scalar-relativistic LDA predicts that a single gas-phase pair of neutral Li and Te atoms (lowest-energy state found, zero impact parameter, as a function of c.m. collision energy) (remark: not checked against measurements) has a classical turning point at 1000 eV of 0.3365 Å and a classical turning point at 3000 eV of 0.204 Å.
LAK on r2SCAN geometries predicts that an O atom (bonded to 2 In and 1 Ga; to 2 In and 2 Ga without the defect; 2.71 Å from the defect) at an O vacancy (charge +2; the missing O was bonded to 1 In and 2 Ga; nearest metals Ga at 2.0 Å, In at 2.4 Å, Ga at 2.5 Å, Ga at 3.4 Å and Ga at 3.7 Å) in a-InGaO (In:Ga = 1:5) (remark: such values missed their lab check; a learned potential made the glass; the structure isn't a minimum in HSE06; includes a lasting rearrangement of the glass) has an oxygen-17 quadrupolar coupling C_Q of 2.80 MHz.
r2SCAN+rVV10 gives the reaction N-H* + HfCl4 → N-HfCl3* + HCl (first ligand exchange) on θ-TaN(0001), with a full layer of NH in the places of the next N (0.89 nm² cell) (remark: not checked against measurements) an overall reaction energy, from separated reactants to separated products of -1.19 eV.
scalar-relativistic Hartree-Fock gives a single gas-phase pair of neutral Ca and Y atoms (lowest-energy state found, zero impact parameter, as a function of c.m. collision energy) (remark: not checked against measurements) a classical turning point at 1000 eV of 0.561 Å and a classical turning point at 3000 eV of 0.3845 Å.
r2SCAN+rVV10 gives (ethylcyclopentadienyl)(pyrrolyl)ruthenium adsorbed on amorphous Al2O3 with 7.2 OH per nm² (1.11 nm² cell) (remark: one patch of a glass that a learned potential made; the slab has a lower form) a nearest-neighbour distance from the molecule's N to surface Al of 2.01 Å and a Bader charge of the adsorbate of 0.02 e.
scalar-relativistic ωB97M-V gives an isolated pair of neutral O and Ne atoms (lowest electronic state found, head-on collision, by centre-of-mass energy) (remark: not checked against measurements) a classical turning point at 1 eV of 1.762 Å, a classical turning point at 3 eV of 1.502 Å, a classical turning point at 10 eV of 1.076 Å, a classical turning point at 30 eV of 0.842 Å, a classical turning point at 100 eV of 0.628 Å and a classical turning point at 300 eV of 0.4513 Å.
r2SCAN+rVV10 gives a vacuum-separated HfO2 (101) slab containing 8 cation planes and constructed from the non-centrosymmetric orthorhombic structure (space group Pca2_1) (polar c axis, 1 O replaced by 2 Cl apiece on each surface per 36 Å² cell, faces labeled by the as-cut polarization) (remark: not checked against measurements; the film left that phase as it relaxed, and what it became depends on the search) a half the slab's total excess 2D stress along the 5.01 Å lattice vector (tensile positive) of -2.83 N/m, an excess in-plane normal force per unit width per face perpendicular to the 5.01 Å cell edge (positive in tension) of 0.36 N/m and an abs. excess shear stress (per face, along the 5.01 Å cell axis) of 0.03 N/m.
LAK on r2SCAN geometries gives an In atom (bonded to 5 O; 3.73 Å from the defect) at an O vacancy holding two H (charge 0; as two H on metals; the missing O was bonded to 4 In; nearest metals In at 1.8 Å, In at 2.4 Å, In at 2.5 Å, In at 3.1 Å and In at 3.7 Å) in amorphous In2O3 (remark: such values missed their lab check, which had only other elements; a learned potential made the glass; the sign means little, as η is near 1) a C_Q(¹¹⁵In) of 154 MHz.
r2SCAN+rVV10 predicts that the etch step CF4(g) → CF3 (on 1 Ir) + F (on 1 Ir) (CF4 breaking its C-F bond) on pristine Ir(111) surface (surface area of 1.02 nm² per cell) (remark: not checked against measurements) has a ΔE_ads before reaction (negative if bound) of -0.26 eV and an E(product) − E(separated reactants) of -0.30 eV.
r2SCAN predicts that wurtzite ZnO with Li on 16.7% of the cation sites and Y on 16.7% of the cation sites (stress-free, one quasi-random Zn32Li8Y8O48 cell) (remark: the same calculation in r2SCAN+rVV10 missed its lab check) has a high-frequency relative permittivity ε∞ perpendicular to c of 3.89 and a high-frequency relative permittivity ε∞ along c of 3.93.
r2SCAN-D4/SMD//B3LYP-D4 gives HCl-induced rupture of the Zn–O bond of Zn(OH)(H2O)2–OZn(OH)(H2O)2 in aqueous medium (cluster representing an oxide of In, Ga, Zn or Sn, like IGZO or ITO) (3 more waters included explicitly, 1 mol dm⁻³ etchant with its components already associated, metal first takes up the new ligand) (remark: this method missed its lab check; the change with temperature is unreliable; the metal has fewer neighbors than in many solids, so may react far more easily than its film; the metal may hold too few waters; ωB97M-V's barriers on metals are below measured ones; forms with a further bridge, which can be much lower, were left out) a log10(k_Eyring/s⁻¹) per bond at 80 °C with 1 mol/L pre-associated etchant of 6.5.
HSE06 ΔSCF on r2SCAN geometries gives an O atom (neighbours Ga at 1.83 Å (which has 4 O), Ga at 1.94 Å (5 O), Zn at 2.25 Å (5 O), In at 2.38 Å (6 O); 2.39 Å from the defect) at an O vacancy (charge +2; the missing O was bonded to 2 Ga and 1 Zn; nearest metals Zn at 1.6 Å, Ga at 2.4 Å, Ga at 2.7 Å, Zn at 3.5 Å and Ga at 3.5 Å) in In-Ga-Zn oxide (amorphous, 2:3:1 metal atomic ratio) (remark: not checked against measurements; a learned potential made the glass; without the cell's charged background, about 0.2 eV higher per unit of positive charge) an O 1s chemical shift in binding energy, referenced to the average of all O sites in the defect-free film of 0.12 eV.
r2SCAN gives an O atom (bonded to 1 In and 3 Zn; to 2 In and 2 Zn without the defect; 3.64 Å from the defect) at interstitial H (charge -1; as a hydroxyl; nearest metals Zn at 2.4 Å, Zn at 2.5 Å, Zn at 2.6 Å, Ga at 2.6 Å and Zn at 3.0 Å) in In-Ga-Zn oxide (amorphous, 1:3:6 metal atomic ratio) (remark: such values missed their lab check; a learned potential made the glass; metals trap two of the electrons, and in HSE06 such forms are almost never as stable as charge +1; includes a lasting rearrangement of the glass) an oxygen-17 quadrupolar coupling C_Q of 2.51 MHz and a ηQ of 0.64.
binary-encounter-Bethe (BEB) theory on Hartree-Fock orbitals with an ωB97M-V threshold predicts that gaseous Ti(SiH3)(OMe)3 (name: trimethoxo(silyl)titanium) (remark: not checked against measurements; Hartree-Fock's electronic state may differ from DFT's) has a total electron ionization cross section at 70 eV of 20.0 Å², a total electron ionization cross section at 100 eV of 19.8 Å², a total electron ionization cross section at 200 eV of 16.1 Å², a total electron ionization cross section at 500 eV of 9.67 Å² and a total electron ionization cross section at 1000 eV of 5.91 Å².
PBE0-D3(BJ) gives the gas-phase reaction SiMe3(vinyl) → SiHMe3 + C2H2 (remark: not checked against measurements) a molar enthalpy of reaction, Δ_rH_m, at 298 K of 200.8 kJ/mol and a molar reaction entropy Δ_rS_m at 298 K and 1 bar of 137 J/(mol K).
RPBE//rev-vdW-DF2 predicts that an adlayer of C6H6 on Si-terminated Mo5Si3(110) (1.01 nm² cell) (remark: not checked against measurements) has an average chemisorption or physisorption energy per adsorbate at 1.0 per nm², negative if bound of 0.25 eV, an average chemisorption or physisorption energy per adsorbate at 2.0 per nm², negative if bound of 0.55 eV, an average chemisorption or physisorption energy per adsorbate at 3.0 per nm², negative if bound of 0.48 eV and an average chemisorption or physisorption energy per adsorbate at 4.0 per nm², negative if bound of 0.41 eV.
LAK on r2SCAN geometries gives an O atom (bonded to 2 Ga and 1 Zn; 3.45 Å from the defect) at an O vacancy (charge +2; the missing O was bonded to 3 Ga; nearest metals Ga at 2.3 Å, Ga at 2.6 Å, Ga at 2.8 Å, Ga at 2.8 Å and Zn at 2.9 Å) in In-Ga-Zn oxide (amorphous, 1:3:2 metal atomic ratio) (remark: such values missed their lab check; a learned potential made the glass) an oxygen-17 quadrupolar coupling C_Q of 4.19 MHz.
PBE0-D3(BJ)//ωB97X-D3(BJ) gives the gas-phase oxidative addition Ru(acac)2(CO) + NH3 → RuH(acac)2(NH2)(CO) (acac: acetylacetonate) (remark: the same calculation in ωB97M-V missed its lab check on activation energies) a Δ‡H at 298 K (singlet PES, referenced to separated reactants) of 201.6 kJ/mol.
harmonic transition-state theory on RPBE//rev-vdW-DF2 predicts that the reaction Al(C2H5)2(acac)* → Al(C2H5)(acac)* + C2H5* on Al/Rh-terminated RhAl(110) (acac: acetylacetonate) (remark: DFT didn't follow the whole path; the reactant is unbound in this method, so this means little) has a log10 k_fwd (s⁻¹) at 200 °C of 6.1, a log10 k_fwd (s⁻¹) at 300 °C of 7.1 and a log10 k_fwd (s⁻¹) at 400 °C of 7.8.
PBE0-D3(BJ) gives the gas-phase reaction Zr(OMe)4 + HF → ZrF(OMe)3 + MeOH (remark: not checked against measurements; the reactants first form a complex; the barrier from the reactants' complex may be much higher) an enthalpy of activation at 298 K (one step, relative to separated reactants) of -43.6 kJ/mol and a ΔS‡ (298 K, 1 bar), one step, relative to separated reactants of -131 J/(mol K).
r2SCAN on r2SCAN+rVV10 geometries gives reacted HBr (split into Br (on Rh) and H (on Rh)) on bare Rh(111) surface (areal coverage of 1.01 per square nanometer) (remark: other products may be lower) a work function Φ of the adsorbate/substrate system of 5.04 eV.
LAK on r2SCAN geometries gives an In atom (bonded to 5 O; 3.47 Å from the defect) at interstitial H (charge -1; as a hydroxyl; nearest metals Zn at 2.7 Å, In at 2.7 Å, Ga at 3.0 Å, Ga at 3.1 Å and In at 3.2 Å) in low-density amorphous structure of InGaZnO4 at 5.24 grams per cubic centimetre (remark: such values missed their lab check, which had only other elements; a learned potential made the glass; metals trap two of the electrons, and in HSE06 such forms are almost never as stable as charge +1; includes a lasting rearrangement of the glass) a C_Q(¹¹⁵In) of 212 MHz.
PBEsol + Boltzmann transport with a constant mean free path predicts that β-ZrSi (at the r2SCAN equilibrium geometry, lattice constants ordered c < a < b) (remark: not checked against measurements) has a Δρ⊥/ρ0 (orbital, averaged over three axes, Bλ = 100 T·nm) of 2.1 %, a Δρ⊥/ρ0 (orbital, averaged over three axes, Bλ = 1000 T·nm) of 58 %, an orbital Δρ/ρ (B ∥ I, three-axis average, Bℓ = 100 T nm) of 1.5 % and an orbital Δρ/ρ (B ∥ I, three-axis average, Bℓ = 1000 T nm) of 26 %.
HSE06+rVV10 on r2SCAN+rVV10 geometries gives one V atom on free-standing pristine monolayer 1H-WSe2 (remark: the same calculation in r2SCAN+rVV10 missed its lab check; the top is a crossing of two electronic states) a transition-state energy for penetration relative to the free atom of 0.31 eV.
ωB97M-V//ωB97X-D3(BJ) gives gaseous Ru(allyl)2(cod) (name: bis(allyl)(1,5-cyclooctadiene)ruthenium) a cation relaxation energy (E_relaxed − E_neutral geometry) of -0.70 eV.
r2SCAN+rVV10 predicts that Sr-substituted m-phase ZrO2 (P21/c) with a Sr cation fraction of 3.12% and a compensating O-vacancy fraction of 1.56% (+3% biaxial strain relative to the polar phase's (001) plane, lowest-energy orientation for this phase, one Zr31SrO63 SQS cell) has a mean BEC of Sr of 2.67 e, a mean BEC of Zr of 5.26 e and a mean BEC of O of -2.63 e.
ωB97M-V//r2SCAN+rVV10 gives Hf(OEt)4 adsorbed on α-cristobalite SiO2(101) with 4.9 single silanols per nm² (coverage 0.61 per nm², reacted: HfC8H21O4 (with H from the surface, on O)) (remark: the same calculation in r2SCAN+rVV10 missed its lab check; counts from the monomer, though the vapour can be largely dimers; other products may be lower) a reaction energy for chemisorption from the gas, with reaction at the surface (negative = exothermic) of -2.30 eV.
rev-vdW-DF2 predicts that CH3NHC on Ru(0001) (remark: this method missed its lab check) has a reaction energy to form it from the gases CH4, NH3 and H2 of 1.14 eV.
PBE0-D3(BJ) gives gaseous GaBr3(PH3) a central-atom-to-ligand Ga-Br distance of 2.295 Å, a central-atom-to-ligand Ga-P distance of 2.476 Å, a q(Ga) of the central atom, IAO of 0.47 e and a Bader charge of the central Ga atom of 1.39 e.
scalar-relativistic r2SCAN predicts that an isolated pair of neutral Rb and Sb atoms (lowest electronic state found, positive if the Sb end is positive) has an electric dipole moment μ(r = 0.3 Å) of -2.46 D, an electric dipole moment μ(r = 0.35 Å) of -3.84 D, an electric dipole moment μ(r = 0.4 Å) of -3.61 D, an electric dipole moment μ(r = 0.45 Å) of -0.99 D, an electric dipole moment μ(r = 0.5 Å) of -1.08 D and an electric dipole moment μ(r = 0.6 Å) of -2.96 D.
LAK on r2SCAN geometries gives an O atom (bonded to 4 In; 2.83 Å from the defect) at an O vacancy (charge 0; the missing O was bonded to 2 In and 1 Ga; nearest metals Ga at 1.6 Å, In at 2.0 Å, In at 2.6 Å, In at 2.9 Å and In at 3.7 Å) in a-InGaO (In:Ga = 3:1) (remark: such values missed their lab check; a learned potential made the glass) an oxygen-17 quadrupolar coupling C_Q of -1.97 MHz.
r2SCAN predicts that the basal 90° Shockley partial in hexagonal SiC (No. 186) (4H polytype, Burgers vector 1/3⟨1-100⟩, line along ⟨11-20⟩, glide plane (0001), core structure: glide set, with the single-period reconstruction, dipole array with cores 19 Å apart) (remark: not checked against measurements) has a lower end of the bond-angle range at the C core of 96 degrees, a maximum bond angle at the C core of 134 degrees, a minimum Voronoi atomic volume deviation from the bulk value in the C dislocation core of -7.6 % and a maximum Voronoi volumetric strain of an atom at the C core, relative to bulk of 6.3 %.